Computed values

a-InGaZnO (In:Ga:Zn = 2:3:1), H that isn't a hydroxyl's at an O vacancy holding one H (charge 0; with one electron trapped on metals); r²SCAN (remark: not checked against measurements; a learned potential made the glass; such forms are almost never the stable ones; some sites may ionize in a larger cell; some sites aren't minima in HSE06; some sites have a separate and much higher structure than the next lower charge's); isotropic ¹H hyperfine coupling (mean over the 8 sites where it's bonded to 1 In and 1 Ga) 68 MHz; isotropic ¹H hyperfine coupling (mean over the 3 sites where it's bonded to 1 In and 1 Zn) 118 MHz
amorphous In-Ga-Zn oxide (In:Ga:Zn = 1:2:1), H atom (neighbours Ga at 1.58 Å (which has 3 O), Ga at 1.99 Å (3 O); nearest O at 2.66 and 2.67 Å) at an O vacancy holding one H (charge 0; as H on metal; the missing O was bonded to 2 Ga and 1 Zn; nearest metals Ga at 1.7 Å, Ga at 1.9 Å, Zn at 2.6 Å, Ga at 3.0 Å and Ga at 3.2 Å); r²SCAN (remark: not checked against measurements; a learned potential made the glass; it may ionize in a larger cell; this form is never the stable one in HSE06); isotropic ¹H hyperfine coupling 27.9 MHz; principal ¹H hyperfine value (smallest in size) 18.4 MHz; principal ¹H hyperfine value (middle in size) 18.7 MHz; principal ¹H hyperfine value (largest in size) 46.5 MHz